Simulation summary

N$_2$Nb$_3$ [Immm] (temperature: 100) was studied in Boltzmann equation in the hybrid HSE06 (remark: without scattering by electrons; metallic, and in good metals electrons carry most of the heat; the lattice part leaves out scattering by electrons, so may be too high), where its mean lattice thermal conductivity at 100 K by the Boltzmann equation in HSE06 equals 90.43 W/(m K), its lattice thermal conductivity in its worst direction at 100 K by the Boltzmann equation in HSE06 equals 71.59 W/(m K) and its ratio of the best direction's lattice thermal conductivity to the worst's at 100 K by the Boltzmann equation in HSE06 equals 1.40.
AgIn$_2$SbTe$_2$ [I$\bar{4}$m2] (temperature: 100) was studied in Boltzmann equation in the hybrid HSE06, where its mean lattice thermal conductivity at 100 K by the Boltzmann equation in HSE06 equals 12.10 W/(m K), its lattice thermal conductivity in its worst direction at 100 K by the Boltzmann equation in HSE06 equals 8.23 W/(m K), its ratio of the best direction's lattice thermal conductivity to the worst's at 100 K by the Boltzmann equation in HSE06 equals 1.70, its mean width of the phonons, as a share of their frequency, at 100 K by the Boltzmann equation in HSE06 equals 0.83 % and its share of the lattice thermal conductivity that is tunnelling between modes at 100 K by the Boltzmann equation in HSE06 equals 0.25 %.